First-principles data

r²SCAN+SOC predicts that a tantalum dopant on a titanium site (TaTi) in Ti$_{4}$NbRu$_{5}$ (P4/m) (1 out of 12) has a DOS within ~0.4 eV of E$_{F}$ of 0.434 states/eV per atom.
BLYP predicts that a sulfur dopant on a nitrogen site (SN) in CrMo$_{3}$C$_{2}$N$_{2}$ (P$\bar{3}$m1) (1 out of 8) (remark: doubtful) has a DOS within ~0.4 eV of E$_{F}$ of 0.389 states/eV per atom.
RPBE predicts that ZrSnSe$_{4}$ (Imma) has a DOS within ~0.4 eV of E$_{F}$ of 0.278 states/eV per atom.
PBEsol predicts that a neutral titanium vacancy (VTi) in Ti$_{2}$ZnSn (Pmmm) (calculated in a cell of 32 atoms) has a DOS within ~0.4 eV of E$_{F}$ of 0.823 states/eV per atom.
PBEsol predicts that a cadmium dopant on an aluminum site (CdAl) (next to 6 Al and 6 Mg) in MgAl$_{2}$ (Cmcm) (1 out of 24) has a DOS within ~0.4 eV of E$_{F}$ of 0.410 states/eV per atom.
PBEsol gives C15 SrPt$_{2}$ a DOS within ~0.4 eV of E$_{F}$ of 0.561 states/eV per atom.
LDA predicts that Bi substituting for Mn in a sheet of MnGa2S4 (1 in 4) has a DOS within ~0.4 eV of E$_{F}$ of 0.268 states/eV per atom, a spin polarisation of the electronic states near the Fermi level of 10.23 %, a total spin moment per cell of 13.78 μB and a maximum atom-resolved spin moment of 4.419 μB.
LDA predicts that In substituting for Cd (next to 6 Cd, 1 Ge and 1 Si) in Ca2Cd6SiGe (P4mm) (8.33% In) has a DOS within ~0.4 eV of E$_{F}$ of 0.381 states/eV per atom.